Within PBEsol, neutral antisite Ti on the W sublattice (Ti_W) (next to 4 Ti and 4 W) in Ti3W5 (C2/m, No. 12) (W-rich limit, 24-atom supercell) is found to have an E_f of 0.33 eV.

A neutral interstitial F atom (F_i) in BaLaNO (Pmc21, No. 26) (cell size N_atoms = 32) was studied in r2SCAN+D4 (remark: doubtful), where its M_tot per cell equals 1 Bohr magnetons.

A (110)-oriented surface of Mn2GaGe (I4mm, No. 107) (5.7 Å thick) was studied in PBEsol (remark: doubtful), where its magnetization M equals 0.04 μ_B/atom.

Within HISS, Ga2Si2O7 (C2/m) is found to have a calculated min. direct gap of 6.893 eV.

Within LDA, zinc telluride (P42/mnm, No. 136) (remark: doubtful: it includes the strain energy of another functional's geometry) is found to have an E_f of -0.31 eV/atom. As measured, ZnTe (F-43m) has a formation enthalpy of -117.57 kJ/mol, or -0.60927 eV/atom.

Within AM05, Ca4MgAg3 (P4/mmm, No. 123) is found to have an electronic density of states near the Fermi level (within about 0.4 eV) of 0.738 states/eV per atom.

Bi on the Se site (Bi_Se) in famatinite-type Cu3AsSe4 (1/16 substitution) was studied in HSE06, where its electronic density of states near the Fermi level (within about 0.4 eV) equals 0.199 states/eV per atom.

Ti4Pt2SiGe3 (Amm2, No. 38) was studied in rev-vdW-DF2, where its calculated band gap equals 0.00 eV.